Calculated properties

r²SCAN+rVV10 gives bulk non-polar orthorhombic (Pbcn) HfO2 (remark: not checked against measurements) a volume per cation of 36.39 Å³ and a relative energy ΔE referenced to monoclinic P21/c bulk of 120.4 meV per cation.